Q: What does MS-PBEl give for a neutral Cu vacancy (VCu) (4-fold site) in Cu₄GaP₁₀ (space group R3m) (30-site supercell, all Δμ = 0 relative to the elemental phases) (remark: doubtful: it includes the strain energy of another functional's geometry)?
A: The formation enthalpy is 1.88 eV.

Task: estimate the HSE06 hybrid DFT result for the (1 1 0) surface plane of Y₃Cu₂Zn₄ (space group C2/m) (slab thickness = 7.9 Å).
Answer: density of states within about 0.2 eV of the Fermi energy 0.707 states/eV per atom

Task: estimate the HSE06 hybrid DFT result for Ti4NbC3N2 (space group R-3m).
Answer: density of states within about 0.4 eV of the Fermi energy 0.235 states/eV per atom

Q: What does vdW-DF3-opt2 give for a Ba-on-Ca substitution (BaCa) in CaNi₃Al₂ (space group P6/mmm) (1/6 substitution) (remark: doubtful: it includes the strain energy of another functional's geometry)?
A: The energy of substitution is 1.15 eV.

Q: What does BEEF-vdW give for the (1 1 1) surface plane of Pd₆Zn₂B (space group Fm3̄m) (slab thickness = 13.7 Å) (remark: doubtful)?
A: The work function φ is 4.95 eV.

Q: What does rigid-ion Morse (force field) give for Mg₅ZnGe₃O₁₂ (space group P1)?
A: The incompressibility is 108 GPa.

Q: What does PBEsol+DMFT give for the (0 0 1) surface plane of Ti₄MnSe₈ (space group F4̄3m) (slab thickness = 5.2 Å)?
A: The calculated band-gap energy is 0.00 eV.

Q: What does OFR2 give for NbSeSI₂ (space group P1̄)?
A: The CBM effective mass is 1.26 m₀.

Q: What does DFT-LDA give for the (10-11) surface of Ca3N2 (space group P-3m1) (14.8 Å film)?
A: The electron affinity is 1.45 eV.

Q: What does DFT-LDA give for a Bi-on-Pb substitution (BiPb) in K₂Pb₂O₃ (space group I2₁3) (1/8 substitution) (remark: doubtful: it includes the strain energy of another functional's geometry)?
A: The energy of substitution is 0.92 eV.

Task: estimate the DFT (PBEsol) result for the (100) surface of Ti5WZn2 (space group I4/mmm) (11.3 Å film).
Answer: surface energy 2.11 J m⁻²

Q: What does HSE06 hybrid DFT give for the (1 0 1) surface plane of Co₃PdNi₂ (space group P4/mmm) (slab thickness = 9.8 Å)?
A: The work function φ is 4.23 eV.

Q: What does GAM give for the (110) surface of RuNi4Al5 (space group P4/mmm) (8.3 Å film)?
A: The work function φ is 4.66 eV.

Task: estimate the r2SCAN meta-GGA result for the (100) surface of Hg3STe2 (space group Cmc21) (6.7 Å film).
Answer: surface energy 0.14 J m⁻²

Q: What does AM05 give for Y12Ni6Sn (space group Im-3)?
A: The density of states within about 0.4 eV of the Fermi energy is 0.866 states/eV per atom.

Q: What does BEEF-vdW give for a Nb-on-Sb substitution (NbSb) in famatinite Cu₃SbS₄ (1/4 substitution) (remark: doubtful: the average over energy may be far from the value at the Fermi level itself, and can even change the other way)?
A: The density of states within about 0.4 eV of the Fermi energy is 0.296 states/eV per atom.